Simulation summary

r2SCAN meta-GGA run on interstitial C at the asymmetric 52.2° grain boundary (3 -4 0)/(2 -11 10) (Σ75) in bcc W, site ranked 43 of 135 from the most stable by a learned potential, 0.66 solute atoms per nm² finished: min. C-W interatomic distance, d_min = 2.11 Å, Q_Bader of solute C = -1.66 e, Voronoi cell volume of the C solute = 10.3 Å3